DFT results

crystal & symmetry & case & method & remark & result \\
\hline
Ba2TiO4 & P21/c & Cl on O's site, site 4e at 0.14 0.68 0.64 & r2SCAN with HSE06 band edges & further charges may be stable & unpaired electron number in the q = +1 state 0.00; unpaired electron number in the q = 0 state 1; unpaired electron number in the q = -1 state 0.00 \\
Ag$_{6}$SiO$_{4}$(SeO$_{4}$) & I4$_{1}$/amd & neutral silver vacancy defect (Vac$_{\mathrm{Ag}}$), in the silver-rich limit, 8e position at fractional coordinates 0, 0.25, 0.11 & r2SCAN & - & E$_{form}$ 0.7 eV \\
monoclinic zirconium dioxide & - & tantalum-gallium pair (Ta$_{\mathrm{Zr}}$–Ga$_{\mathrm{Zr}}$) & r2SCAN & - & lowest energy found at a separation of 4.56 Å relative to the nearest-neighbor pair (charge state 0) 0.21 eV \\
HfO2 & - & Ta migration by the vacancy mechanism, polar orthorhombic, on Hf's site, paired with a vacancy of Hf, charge -3 & RPA+ on HSE06's orbitals & this method missed its lab check & migration energy along the [0 0 1] direction 2.91 eV \\
EuCuP & P6$_{3}$/mmc & (0001) surface, half a layer of Eu termination above CuP & r2SCAN & - & Eu surface-atom displacement along the outward normal, referenced to the slab center -0.25 Å \\
Li2SnSe3 & Cc & Sb on Sn's site & r2SCAN+rVV10 with HSE06 band edges & - & full width at half maximum of the emission band at room temperature for electron capture at charge +1 0.39 eV \\
Pa$_{3}$Rh$_{3}$Sb$_{4}$ & I$\bar{4}$3d & hydrogen at an interstitial site (H$_{\mathrm{i}}$) & r2SCAN with HSE06 band edges & - & no-phonon line energy for hole trapping by the defect in charge state 0 0.62 eV; Franck–Condon shift for hole capture at charge 0 0.06 eV; peak emission energy E$_{em}$ for hole capture at charge 0 (if radiative) 0.56 eV; free-to-bound emission linewidth at room temperature (hole capture in charge state 0) 0.13 eV \\
tetragonal BTO & P4mm & hydrogen at an interstitial site (H$_{\mathrm{i}}$) & HSE06 & By its imaginary polar vibration the perfect crystal would distort at 0 K, and these numbers are for the undistorted form & charge-state transition level (+/0) referenced to the VBM 3.35 eV; donor ionization energy (+/0) 0.00 eV \\
Rb$_{4}$Th$_{2}$(P$_{2}$Se$_{6}$)$_{3}$ & P$\bar{1}$ & selenium vacancy defect (Vac$_{\mathrm{Se}}$), Wyck. 2i, x/a = 0.27, y/b = 0.03, z/c = 0.98 & HSE06 & From another starting structure this defect rearranged the whole cell, so a lower form exists, its energies are upper limits, and its levels may be wrong & charge-state transition level (+/0) referenced to the VBM 0.16 eV; donor ionization energy (+/0) 2.17 eV \\
La$_{4}$Si$_{2}$O$_{7}$Se$_{3}$ & I4$_{1}$/amd & nitrogen substituting for selenium (N$_{\mathrm{Se}}$), 4b site (0, 0.25, 0.38) & r2SCAN with HSE06 band edges & further charges may be stable & acceptor ionization energy (0/-) 0.67 eV; charge-state transition level (0/-) under the CBM 2.66 eV \\
HgPbP$_{14}$ & Pnma & mercury vacancy defect (Vac$_{\mathrm{Hg}}$), under the most favorable growth conditions for the defect & r2SCAN with HSE06 band edges & further charges may be stable & defect formation energy with E$_{F}$ halfway between the VBM and CBM 0.79 eV \\
K$_{2}$HgO$_{2}$ & I4/mmm & (001) surface, K termination above O, from the bulk band edges & r2SCAN & - & E$_{vac}$ − E$_{CBM}$ 0.7 eV \\